Ag3 Br2 I1 [P-6m2]
functional: SevenNet-0 (machine-learned potential)
mean atomic volume: 27 Å³ per atom